Compound  Space group  System  Functional  Remark  Result
Ru substituting for Si at the (211) twin boundary in C11b MoSi2  -  one solute atom per 0.85 nm²  RPBE  not checked against measurements  Rice-Wang change in the work of separation per solute atom (negative if embrittling) (solute at its most stable site on either fracture surface) -0.13 eV
single zinc adatom at an A-type step, with its square microfacet, on Cu(111)  -  -  transition-state theory on r2SCAN+rVV10  this method missed its lab check on barriers; only a scale, as the barrier is under 3 kT  rate per path of hopping on the terrace (25 °C) 1.8e+11 s⁻¹; rate per path of hopping on the terrace (100 °C) 2.8e+11 s⁻¹; rate per path of hopping on the terrace (250 °C) 4.6e+11 s⁻¹; rate per path of hopping on the terrace (400 °C) 6e+11 s⁻¹
diffusion of zirconium along the Σ3 (111)[11̄0] symmetrical tilt grain boundary in face-centered cubic aluminum  -  -  RPBE  the same calculation in r2SCAN missed its lab check  energy of the substitutional Zr above the most stable state of Zr there 0.00 eV; energy of the pair of substitutional Zr and a vacancy on Al sites above the most stable state of Zr there 0.49 eV
diffusion of the interstitial O along the (112)[1-10] symmetric tilt grain boundary in θ-CuAl2  -  -  RPBE  not checked against measurements; a path might leave an antisite behind  migration barrier (along [1-10]) 1.65 eV; migration barrier (along [11-1]) 1.65 eV; migration barrier in the easiest direction minus the bulk's 0.58 eV; migration barrier in the easiest direction minus the bulk's, plus the segregation energy 0.35 eV
aqueous oxidation of the Si-H bond of SiH-H on an edge of a ten-atom cage cut from silicon and capped with H, as on a (100) face (a cluster model of silicon) by H2SO5  -  microsolvated by 3 additional waters, 1 M etchant with its components preassociated, oxidation in a single step  r2SCAN-D4/SMD//B3LYP-D4  this method missed its lab check; B3LYP-D4 and ωB97M-V disagree, so the saddle may be misplaced  Gibbs energy barrier at 25 °C (largest rise from the reactants or any minimum reached first) 76.2 kJ/mol; log10 of the Eyring rate per bond in s⁻¹ (25 °C, 1 mol/L of preassociated etchant) -0.6
Si(100)-(2×1), with one F on each dimer atom  -  Al atom (bonded to O and 2 C, and to F of the surface) of intact adsorbed AlMe2(OiPr), coverage 0.85 per nm²  r2SCAN ΔSCF on r2SCAN+rVV10 geometries  not checked against measurements; at best metastable, as a reacted form is lower  core-level Al 2p3/2 binding-energy shift (relative to Al bonded to O and 2 C in gaseous AlMe2(OiPr)) 0.89 eV; initial-state part of the Al 2p3/2 shift (relative to Al bonded to O and 2 C in gaseous AlMe2(OiPr)) 2.15 eV; final-state (screening) part of the Al 2p3/2 shift (relative to Al bonded to O and 2 C in gaseous AlMe2(OiPr)) -1.26 eV
a Si dangling bond (backed by three O) near the interface of SiO2 on Si(001) (model 3)  -  3.6 Å into the amorphous SiO2 from interface 2, total charge 0, reaction: Si-H + NH3 → Si-NH2 + H2  r²SCAN  one path at one site in one model; the reactants have a lower arrangement; the products have a lower arrangement; only H's modes are counted; not checked against measurements  zero-point correction to the forward barrier (with hydrogen) -0.178 eV; zero-point correction to the forward barrier (with deuterium) -0.126 eV; zero-point correction to the reverse barrier (with hydrogen) 0.009 eV; zero-point correction to the reverse barrier (with deuterium) 0.007 eV; zero-point correction to the reaction energy (with hydrogen) -0.187 eV; zero-point correction to the reaction energy (with deuterium) -0.132 eV
rhombohedral InGaZnO₄ (R3m) with Pb substituting for 25% of the Zn (3.1×10²¹ dopants per cm³)  -  crystalline, Ga and Zn in distinct layers, ordered neutral dopants, lattice constants fixed at pristine r2SCAN values, dopant site symmetry m, SOC neglected  r²SCAN  not checked against measurements; the host is distorted throughout the cell  shift of the valence band edge on doping (aligned at the host's cores) -0.303 eV; spectral weight kept by the valence band edge 78 %; share of the valence band edge on Pb 1.0 %
borophosphosilicate glass with a 3:2:14 molar ratio of boron to phosphorus to silicon (model composition Si₂₈B₆P₄O₇₅)  -  reaction P=O + H2 → P(H)-OH of one molecule with one P=O bond, at one 1.45 Å bond picked as typical, with the attacked P bonded to O at 1.45, O at 1.56, O at 1.56 and O at 1.58 Å, and the double bond's O to 1 P, at the transition state  r2SCAN+rVV10  the glass is a bond-switching model  Bader charge of the attacked P 3.70 e; Bader charge of the double bond's O -1.40 e; Bader charge of the molecule's attacking H -0.51 e; Bader charge of the transferred H 0.53 e
amorphous Ga-Zn-O with Ga:Zn = 1:1  -  Zn atom (bonded to 4 O; 3.53 Å from the defect) (the higher in coupling of 2 such) at an O vacancy holding one H (charge -1; as H on metal; the missing O was bonded to 2 Ga and 1 Zn; nearest metals Ga at 1.7 Å, Ga at 2.0 Å, Zn at 2.2 Å, Ga at 3.6 Å and Ga at 3.6 Å)  LAK on r2SCAN geometries  such values missed their lab check; a learned potential made the glass; metals trap two of the electrons; the sign means little, as η is near 1  quadrupole coupling C_Q of ⁶⁷Zn 17.9 MHz
a-HfO₂ between two TaN(001) contacts (4.8 extra O/nm²)  -  O atom (bonded to 1 Ta at 2.10 Å and 3 Hf at 2.12 to 2.34 Å; 2.6 Å from the defect's centre; 2.0 Å into the amorphous HfO2 from the electrode's outer plane) at an O vacancy (2.0 Å into the amorphous HfO2 from the electrode's outer plane) in a stack  PBEsol ΔSCF on r2SCAN geometries  atoms' shifts narrowly missed their lab check; one small model of the interface; the stack has a lower, rebuilt form; includes a wider rearrangement of the stack; atoms move off their sites; the oxide's binding energies are probably too high  core-level O 1s binding energy (from the Fermi level, calibrated to one measured line) 531.21 eV
(2×1)-reconstructed Si₀.₅Ge₀.₅(100) surface with each dimer atom terminated by one hydrogen atom  -  etch step (*Ge)2(*GeH)SiH + H2O2(g) → (*Ge)(*GeH)SiH(OH) + *Ge(OH) (H2O2 breaking the Si-Ge back bond), attack on the 2.39 Å bond of the Si with pre-reaction bonds to H (1.49 Å) and Ge (2.38, 2.39, 2.45 Å), in a cell of 1.22 nm²  HSE06-D3(BJ)//r2SCAN+rVV10  its k-points omit Γ, so the gap may be too wide; one random arrangement of the alloy  calculated gap of the thin slab with its surface states (before the step) 2.07 eV; highest occupied level of the slab (before the step, relative to vacuum) -5.27 eV; lowest unoccupied level of the slab (before the step, relative to vacuum) -3.20 eV; calculated gap of the thin slab with its surface states (after the step, with any gaseous product gone) 2.19 eV; highest occupied level of the slab (after the step, with any gaseous product gone, relative to vacuum) -5.22 eV; lowest unoccupied level of the slab (after the step, with any gaseous product gone, relative to vacuum) -3.03 eV
hexagonal titanium diboride  P6/mmm  Li dissolved, rich limits from the elemental reference phases or the onset of spontaneous vacancy formation, neglecting secondary compound phases  PBEsol on r2SCAN geometries  not checked against measurements; may not be converged with the cell's size; this route is in doubt  equilibrium activation energy of diffusion as an interstitial, from its most stable site (Ti-rich) 3.25 eV; equilibrium activation energy of diffusion as an interstitial, from its most stable site (B-rich) 6.64 eV
alpha-quartz SiO2  P3221  F on O's site next to Zr on Si's site, charge 0, spin 1/2, about C1 symmetry, nucleus: Zr with 3 O at 1.92 to 1.95 Å and 1 F at 2.24 Å, part of the defect and with the most spin  PBEsol on HSE06 geometries  hardly checked against measurements for such a metal; this charge is never the stable one; the orbital term is left out, and may be large; the isotropic part lacks core polarization  axial ⁹¹Zr hyperfine coupling b (A∥ = a + 2b) -16.7 MHz
ZrO₂:(Y,Cl) in the polar Pca2₁ phase, 3.12% cation-site Y and 1.56% anion-site Cl  -  zero stress, single Zr₃₁YO₆₃Cl SQS cell, homogeneous polarization switching with polar and spacer layers interchanged  r2SCAN+rVV10  the band's highest image may be no saddle; another path to the same state is lower  volume per cation site (at the transition state) 37.25 Å³; calculated band gap (at the transition state) 4.73 eV
gaseous CCl2  -  name: dichloromethylene  G0W0@ωB97X-D3(BJ)//ωB97X-D3(BJ)  -  binding energy of occupied level 1 (counted from the highest, with levels of like energy grouped) 10.1 eV; binding energy of occupied level 2 (counted from the highest, with levels of like energy grouped) 12.2 eV; binding energy of occupied level 3 (counted from the highest, with levels of like energy grouped) 12.7 eV; binding energy of occupied level 4 (counted from the highest, with levels of like energy grouped) 14.6 eV; binding energy of occupied level 5 (counted from the highest, with levels of like energy grouped) 16.1 eV; binding energy of occupied level 6 (counted from the highest, with levels of like energy grouped) 19.9 eV
reaction of H₃PO₄ with Ga(NH₂)₂(NH₃)–NHGa(NH₂)₂(NH₃) (model compound for GaN) that cleaves the Ga–N linkage in aqueous solution  -  3 additional explicit waters, etchant concentration 1 mol/L, via initial coordination of the entering group to the metal  r2SCAN-D4/SMD//B3LYP-D4  this method missed its lab check; includes the metal's uptake of water; the metal may hold too few waters; forms with a further bridge, which can be much lower, were left out  Gibbs energy of the reactant complex relative to the separated reactants (25 °C) -267.8 kJ/mol; Gibbs energy of the first transition state relative to the separated reactants (Ga-O forms, 25 °C) -248.6 kJ/mol; Gibbs energy of the intermediate relative to the separated reactants (with the bond whole and a new group other than water on the metal, 25 °C) -295.1 kJ/mol; Gibbs energy of the second transition state relative to the separated reactants (Ga-N breaks, 25 °C) -252.8 kJ/mol; Gibbs energy of the product complex relative to the separated reactants (25 °C) -298.6 kJ/mol
amorphous Ga-Zn oxide (Ga:Zn = 5:1)  -  Zn atom (bonded to 5 O; 3.88 Å from the defect) at an O vacancy holding one H (charge -1; as H on metal; the missing O was bonded to 3 Ga; nearest metals Ga at 1.6 Å, Ga at 2.1 Å, Ga at 2.2 Å, Zn at 3.2 Å and Ga at 3.6 Å)  r²SCAN  not checked against measurements; a learned potential made the glass; metals trap two of the electrons; without the cell's charged background, about 0.2 eV higher per unit of positive charge; with the core hole its sign may differ  initial-state Zn 1s binding-energy shift (relative to its element's mean in the defect-free film) -0.16 eV; initial-state Zn 1s binding-energy shift (relative to the same atom without the defect) -0.04 eV
OH/H-terminated AlN(101̄0) (one OH on each surface Al, one H on each surface N)  -  band of the Si-O stretch of O bonded to Al and Si (mixed with the Al-O stretch of O bonded to Al and Si; one mode per cell) at the reacting site after the step O-H* + SiMe3(NMe2) → O-SiMe3* + HNMe2, cell area 0.9 nm²  rev-vdW-DF2  the product may have lower forms  harmonic wavenumber 997 cm-1
alpha-aluminum oxide  R3̄c  interstitial tantalum atom (Taᵢ), charge 0, spin 1/2, about C1 symmetry, nucleus: Al with 5 O at 1.84 to 2.09 Å, 2.58 Å from the atom with the most spin  HSE  -  quadrupole coupling eQVzz/h of ²⁷Al -15.3 MHz; field-gradient asymmetry η 0.63; net spin on the atom (in its Voronoi cell) 0.002 electrons; net s spin on the atom (in its PAW sphere) -0.009 electrons; net p spin on the atom (in its PAW sphere) -0.003 electrons; net d spin on the atom (in its PAW sphere) 0.002 electrons
polar o-HfO₂ with 6.25% of the cations replaced by Ti  -  (001)-oriented film at 0% epitaxial strain, biaxial, one Hf₃₀Ti₂O₆₄ special quasirandom structure, uniform switching in which polar layers become spacers and vice versa  r2SCAN+rVV10  this method missed its lab check; real films switch at far lower fields  intrinsic coercive field from the path's steepest slope (forward) 23.3 MV/cm; intrinsic coercive field from the path's steepest slope (backward) 21.6 MV/cm
monoclinic gallium(III) oxide  -  hafnium–magnesium complex (Hf_{Ga}–Mg_{Ga}), 0 charge state, on the gallium site with 6 oxygen neighbors between 1.94 and 2.07 Å  r²SCAN  -  Bader charge of Ga (one atom 4.7 Å from the defect's centre) 2.00 e
the reaction Co(acac)2* → Co(CH3C(O)CHC(CH2)O)(acac)* + H* on Co/Si-terminated CoSi(100) precovered with 10.2 H per nm²  -  1.56 nm² cell, acac: acetylacetonate  optB88-vdW//rev-vdW-DF2  the same calculation in rev-vdW-DF2 missed its lab check on clean surfaces' barriers  activation barrier from the adsorbed reactant 1.49 eV; energy of the transition state relative to the gas-phase reactant -0.27 eV; energy of the transition state less that on the clean surface, both relative to the gas 2.05 eV
amorphous In-Ga-O with In:Ga = 1:2  -  O atom (bonded to 2 In and 1 Ga; 2.97 Å from the defect) at an O vacancy with one H 2.7 Å away (charge -1; as H on metal; the missing O was bonded to 1 In and 2 Ga; the metals nearest to the vacant site are Ga at 0.8 Å, In at 2.3 Å, Ga at 2.8 Å, Ga at 3.2 Å and Ga at 3.5 Å)  r²SCAN  such values missed their lab check; a learned potential made the glass; metals trap two of the electrons, and in HSE06 such forms are almost never as stable as charge +1; the sign means little, as η is near 1  quadrupole coupling C_Q of ¹⁷O 4.68 MHz; field-gradient asymmetry η 0.99
amorphous In-Zn oxide (In:Zn = 1:2)  -  O atom (bonded to 1 In and 3 Zn at 1.94 to 2.13 Å), defect-free, quenched sample 3  LAK on r2SCAN geometries  such values missed their lab check; a learned potential made the glass  quadrupole coupling C_Q of ¹⁷O -1.22 MHz
non-crystalline In–Ga–Zn oxide with [In]:[Ga]:[Zn] = 10:1:1  -  Zn atom (bonded to 4 O; 2.91 Å from the defect) at interstitial H (charge -1; as a hydroxyl; nearest metals In at 2.7 Å, In at 2.8 Å, Zn at 2.9 Å, In at 3.2 Å and In at 3.3 Å)  LAK on r2SCAN geometries  such values missed their lab check; a learned potential made the glass; it may ionize in a larger cell; metals trap two of the electrons, and in HSE06 such forms are almost never as stable as charge +1  quadrupole coupling C_Q of ⁶⁷Zn 17.8 MHz
bare monoclinic ZrO2(-111)  -  C atom (in CH3S; bonded to 3 H and S) of reacted MeSH (split into CH3S (on Zr) and H (on O)), coverage 0.75 per nm²  PBEsol ΔSCF on r2SCAN+rVV10 geometries  not checked against measurements; other products may be lower  core-level C 1s binding-energy shift (relative to C bonded to 3 H and S in gaseous MeSH) -1.56 eV
near-interfacial nitrogen vacancy in the Si₃N₄/Si(001) system  -  2.1 Å inside amorphous Si₃N₄ from interface 1, site with 3 bonds to Si, E_F set at E_V of Si, exchange with N₂ molecules  r²SCAN  one site in one model; a lower state of another sort isn't counted; not checked against measurements  formation energy (charge +1) 3.59 eV
the gas-phase dissociation Y(NH2)(OiPr)2 → Y(OiPr)2 + NH2  -  -  r2SCAN-D4//ωB97X-D3(BJ)  not checked against measurements  bond dissociation energy at 0 K 3.81 eV
hexagonal titanium silicon carbide  P6₃/mmc  antimony diffusing by the vacancy mechanism, substitutional on the Si site, paired with V_Si  PBEsol on r2SCAN geometries  not checked against measurements; activation energies built on it missed their lab check  migration barrier (within the (001) plane) 0.83 eV; top of the highest hop in which the guest moves (above the lowest guest-vacancy pair) 0.83 eV
reaction W((CH3)3CN)2(N(CH3)2)2(g) + CH3OH(g) → W(s) + HN(CH3)2(g) + CH3NCH2(g) + 2 CH3CN(g) + CO(g) + 4 CH4(g)  -  -  ωB97M(2) with measured sublimation enthalpies  the same calculation in ωB97M-V missed its lab check  reaction enthalpy at 298 K 2.40 eV
atomic H adsorbed on Si-terminated PtSi(011) (axes b < a < c) precovered with 6.3 Cl per nm²  -  surface cell area 1.58 nm²  r2SCAN+rVV10//rev-vdW-DF2  the same calculation in rev-vdW-DF2 missed its lab check on clean surfaces; the surface itself rearranges  formation energy (against H2(g)) -0.10 eV; change in adsorption energy from the clean surface (positive if weaker) 0.72 eV